First-principles data

PBEsol gives the band of the O-H stretch of hydrogen-bonded OH bonded to Si (one mode per cell) at the reacting site after the step O-HfI3* + H2S → O-HfI2(SH)* + HI (earlier: HfI4 binds at O-H and loses I as HI) on alpha-cristobalite SiO2 (101) surface carrying 4.9 × 10¹⁴ single silanols/cm² (cell covering 1.6 square nanometres) (remark: not checked against measurements; the product may have lower forms) an out-of-plane IR intensity per cell of 250 km/mol.